Simulation summary

In-Ga-Zn oxide (amorphous, 1:2:1 metal atomic ratio), In atom (bonded to 5 O; 3.31 Å from the defect) at interstitial H (charge +1; as a hydroxyl; nearest metals Ga at 2.4 Å, Ga at 2.8 Å, Ga at 2.8 Å, Zn at 2.8 Å and Ga at 2.9 Å); r2SCAN (remark: such values missed their lab check, which had only other elements; a learned potential made the glass; includes a lasting rearrangement of the glass); QCC C_Q for In-115: -107 MHz; η$_Q$: 0.39
In-Ga-Zn oxide (amorphous, 10:1:1 metal atomic ratio), In atom (bonded to 4 O; to 5 O without the defect; 2.24 Å from the defect) at an O vacancy (charge 0; the missing O was bonded to 4 In; nearest metals In at 1.4 Å, In at 2.1 Å, In at 2.2 Å, In at 2.5 Å and In at 3.8 Å); r2SCAN (remark: such values missed their lab check, which had only other elements; a learned potential made the glass; it may ionize in a larger cell); QCC C_Q for In-115: -91 MHz; η$_Q$: 0.82
amorphous In-Zn-O with In:Zn = 2:1, In atom (bonded to 5 O and 1 H; to 6 O without the defect; 1.87 Å from the defect) at an O vacancy holding one H (charge +1; as H on metal; the missing O was bonded to 3 In; nearest metals In at 1.7 Å, In at 2.0 Å, In at 3.3 Å, Zn at 3.5 Å and In at 3.6 Å); r2SCAN (remark: such values missed their lab check, which had only other elements; a learned potential made the glass; includes a lasting rearrangement of the glass); QCC C_Q for In-115: -66 MHz; η$_Q$: 0.62
In-Ga-Zn oxide (amorphous, 2:3:1 metal atomic ratio), In atom (bonded to 5 O; 3.10 Å from the defect) at an O vacancy holding two H (charge 0; as two H on metals; the missing O was bonded to 1 In and 2 Ga; nearest metals In at 1.9 Å, Ga at 2.0 Å, Ga at 2.5 Å, Ga at 3.2 Å and Ga at 3.6 Å); r2SCAN (remark: such values missed their lab check, which had only other elements; a learned potential made the glass; includes a lasting rearrangement of the glass); QCC C_Q for In-115: 176 MHz; η$_Q$: 0.82
amorphous In-Ga-O with In:Ga = 1:5, In atom (bonded to 6 O; 3.39 Å from the defect) at interstitial H (charge +1; as a hydroxyl; nearest metals Ga at 2.3 Å, Ga at 2.5 Å, Ga at 2.5 Å, Ga at 2.7 Å and Ga at 3.2 Å); HSE06 on r²SCAN geometries (remark: such values missed their lab check, which had only other elements; a learned potential made the glass); QCC C_Q for In-115: 226 MHz
amorphous In-Ga-Zn oxide (In:Ga:Zn = 3:2:1), In atom (bonded to 6 O; 3.63 Å from the defect) at an O vacancy (charge 0; the missing O was bonded to 2 In and 1 Ga; nearest metals In at 1.5 Å, In at 1.8 Å, Ga at 2.2 Å, In at 3.6 Å and Ga at 3.7 Å); LAK on r²SCAN geometries (remark: such values missed their lab check, which had only other elements; a learned potential made the glass; the structure isn't a minimum in HSE06); QCC C_Q for In-115: -192 MHz
amorphous In-Ga oxide (In:Ga = 2:1), In atom (bonded to 5 O at 2.05 to 2.23 Å), defect-free, quenched sample 6; LAK on r²SCAN geometries (remark: such values missed their lab check, which had only other elements; a learned potential made the glass; the sign means little, as η is near 1); QCC C_Q for In-115: -262 MHz
amorphous In-Ga-Zn oxide (In:Ga:Zn = 3:1:1), In atom (bonded to 5 O and 1 H; to 5 O without the defect; 2.03 Å from the defect) at interstitial H (charge -1; as H on metal; nearest metals In at 1.8 Å, In at 2.0 Å, Ga at 3.2 Å, Zn at 3.3 Å and Ga at 3.5 Å); r2SCAN (remark: such values missed their lab check, which had only other elements; a learned potential made the glass; usually not the lowest form at this charge); QCC C_Q for In-115: -110 MHz; η$_Q$: 0.61
amorphous InGaZnO4 (cooled at 3 K/ps), In atom (bonded to 5 O and 1 H; to 6 O without the defect; 1.94 Å from the defect) at an O vacancy holding one H (charge +1; as H on metal; the missing O was bonded to 2 In and 2 Zn; nearest metals Zn at 1.9 Å, In at 2.0 Å, Zn at 2.3 Å, In at 2.4 Å and Ga at 3.4 Å); LAK on r²SCAN geometries (remark: such values missed their lab check, which had only other elements; a learned potential made the glass); QCC C_Q for In-115: 182 MHz
amorphous In-Ga oxide (In:Ga = 1:1), In atom (bonded to 6 O at 2.08 to 2.30 Å), defect-free, quenched sample 6; r²SCAN with semicore states (remark: such values missed their lab check, which had only other elements; a learned potential made the glass); QCC C_Q for In-115: 282 MHz
In-Ga-Zn oxide (amorphous, 2:1:2 metal atomic ratio), In atom (bonded to 6 O at 2.04 to 2.24 Å), defect-free, quenched sample 6; r²SCAN with semicore states (remark: such values missed their lab check, which had only other elements; a learned potential made the glass); QCC C_Q for In-115: -221 MHz
amorphous In-Ga-Zn oxide (In:Ga:Zn = 4:2:3), In atom (bonded to 5 O; 3.20 Å from the defect) at an O vacancy with one H 3.7 Å away (charge -1; as H on metal; the missing O was bonded to 1 In, 1 Ga and 2 Zn; the metals nearest to the vacant site are Zn at 1.6 Å, In at 2.0 Å, In at 2.2 Å, Zn at 2.3 Å and Ga at 3.0 Å); r2SCAN (remark: such values missed their lab check, which had only other elements; a learned potential made the glass; it may ionize in a larger cell; metals trap two of the electrons, and in HSE06 such forms are almost never as stable as charge +1); QCC C_Q for In-115: 155 MHz; η$_Q$: 0.57
amorphous In-Ga-O with In:Ga = 1:2, In atom (bonded to 5 O; 2.89 Å from the defect) at interstitial H (charge -1; as a hydroxyl; nearest metals Ga at 2.4 Å, Ga at 2.5 Å, Ga at 2.8 Å, In at 2.9 Å and In at 3.2 Å); LAK on r²SCAN geometries (remark: such values missed their lab check, which had only other elements; a learned potential made the glass; metals trap two of the electrons, and in HSE06 such forms are almost never as stable as charge +1; includes a lasting rearrangement of the glass); QCC C_Q for In-115: 150 MHz
amorphous In-Ga-O with In:Ga = 3:1, In atom (bonded to 5 O; 2.63 Å from the defect) at an O vacancy with one H 3.6 Å away (charge -1; as H on metal; the missing O was bonded to 3 In and 1 Ga; the metals nearest to the vacant site are Ga at 1.3 Å, In at 1.7 Å, In at 2.6 Å, In at 2.6 Å and In at 3.7 Å); LAK on r²SCAN geometries (remark: such values missed their lab check, which had only other elements; a learned potential made the glass; metals trap two of the electrons, and in HSE06 such forms are almost never as stable as charge +1); QCC C_Q for In-115: -191 MHz
amorphous In-Ga-Zn oxide (In:Ga:Zn = 1:3:2), In atom (with a share of the trapped electrons; neighbours O at 2.11, 2.22, 2.35, 2.45 and 2.49 Å; nearest metal In at 2.74 Å; 5.95 Å from the defect) at interstitial H (charge -1; as a hydroxyl; nearest metals Ga at 2.3 Å, Zn at 2.5 Å, Zn at 3.0 Å, In at 3.2 Å and Zn at 3.4 Å); LAK on r²SCAN geometries (remark: such values missed their lab check, which had only other elements; a learned potential made the glass; metals trap two of the electrons, and in HSE06 such forms are almost never as stable as charge +1); QCC C_Q for In-115: -432 MHz; η$_Q$: 0.73
In-Ga-Zn oxide (amorphous, 3:1:2 metal atomic ratio), In atom (bonded to 5 O; 3.77 Å from the defect) at interstitial H (charge +1; as a hydroxyl; nearest metals Zn at 2.5 Å, In at 2.5 Å, In at 2.8 Å, In at 2.9 Å and Ga at 2.9 Å); HSE06 on r²SCAN geometries (remark: such values missed their lab check, which had only other elements; a learned potential made the glass); QCC C_Q for In-115: 138 MHz
amorphous In-Zn-O with In:Zn = 5:1, In atom (bonded to 5 O; 2.98 Å from the defect) at interstitial H (charge +1; as a hydroxyl; nearest metals In at 2.6 Å, In at 2.7 Å, In at 2.8 Å, In at 2.9 Å and In at 3.0 Å); r2SCAN (remark: such values missed their lab check, which had only other elements; a learned potential made the glass); QCC C_Q for In-115: -249 MHz; η$_Q$: 0.63
amorphous In-Zn-O with In:Zn = 1:1, In atom (bonded to 6 O; 3.78 Å from the defect) at an O vacancy (charge 0; the missing O was bonded to 1 In and 2 Zn; nearest metals In at 1.2 Å, Zn at 1.8 Å, Zn at 1.8 Å, In at 3.4 Å and Zn at 3.5 Å); r2SCAN (remark: such values missed their lab check, which had only other elements; a learned potential made the glass); QCC C_Q for In-115: 145 MHz; η$_Q$: 0.76
amorphous In$_2$O$_3$, In atom (bonded to 6 O at 2.13 to 2.28 Å), defect-free, quenched sample 6; r²SCAN with semicore states (remark: such values missed their lab check, which had only other elements; a learned potential made the glass); QCC C_Q for In-115: 144 MHz
In-Ga-Zn oxide (amorphous, 5:1:3 metal atomic ratio), In atom (bonded to 5 O; to 4 O without the defect; 3.64 Å from the defect) at an O vacancy (charge 0; the missing O was bonded to 4 In; nearest metals In at 1.8 Å, In at 1.9 Å, In at 1.9 Å, In at 3.6 Å and In at 3.7 Å); LAK on r²SCAN geometries (remark: such values missed their lab check, which had only other elements; a learned potential made the glass; the sign means little, as η is near 1); QCC C_Q for In-115: 198 MHz
In-Ga-Zn oxide (amorphous, 2:1:3 metal atomic ratio), In atom (bonded to 5 O; to 6 O without the defect; 2.41 Å from the defect) at an O vacancy (charge +2; the missing O was bonded to 3 In and 1 Zn; nearest metals In at 2.2 Å, Zn at 2.4 Å, In at 2.4 Å, In at 2.5 Å and Zn at 2.8 Å); r2SCAN (remark: such values missed their lab check, which had only other elements; a learned potential made the glass); QCC C_Q for In-115: 311 MHz; η$_Q$: 0.45
amorphous In-Zn-O with In:Zn = 1:3, In atom (bonded to 5 O; 3.09 Å from the defect) at interstitial H (charge +1; as a hydroxyl; nearest metals Zn at 2.4 Å, In at 2.5 Å, Zn at 2.5 Å, In at 2.6 Å and Zn at 3.0 Å); r2SCAN (remark: such values missed their lab check, which had only other elements; a learned potential made the glass); QCC C_Q for In-115: -273 MHz; η$_Q$: 0.49
amorphous In-Ga-Zn oxide (In:Ga:Zn = 4:1:1), In atom (bonded to 6 O; 3.43 Å from the defect) at interstitial H (charge -1; as H on metal; nearest metals In at 1.8 Å, In at 3.1 Å, In at 3.4 Å, In at 3.5 Å and In at 3.5 Å); r2SCAN (remark: such values missed their lab check, which had only other elements; a learned potential made the glass; usually not the lowest form at this charge); QCC C_Q for In-115: 193 MHz; η$_Q$: 0.33
amorphous In-Zn oxide (In:Zn = 1:5), In atom (bonded to 6 O at 2.09 to 2.31 Å), defect-free, quenched sample 5; LAK on r²SCAN geometries (remark: such values missed their lab check, which had only other elements; a learned potential made the glass); QCC C_Q for In-115: 192 MHz
amorphous In-Ga-Zn oxide (In:Ga:Zn = 5:1:6), In atom (bonded to 5 O; 3.84 Å from the defect) at an O vacancy holding one H (charge +1; as H on metal; the missing O was bonded to 4 Zn; nearest metals Zn at 1.9 Å, Zn at 1.9 Å, Zn at 1.9 Å, Zn at 2.2 Å and Ga at 3.4 Å); LAK on r²SCAN geometries (remark: such values missed their lab check, which had only other elements; a learned potential made the glass); QCC C_Q for In-115: -212 MHz
In-Ga-Zn oxide (amorphous, 1:4:1 metal atomic ratio), In atom (bonded to 5 O; 3.93 Å from the defect) at an O vacancy (charge +2; the missing O was bonded to 2 Ga and 1 Zn; nearest metals Ga at 2.3 Å, Zn at 2.4 Å, Ga at 2.6 Å, Ga at 3.5 Å and Ga at 3.6 Å); r2SCAN (remark: such values missed their lab check, which had only other elements; a learned potential made the glass); QCC C_Q for In-115: -218 MHz; η$_Q$: 0.44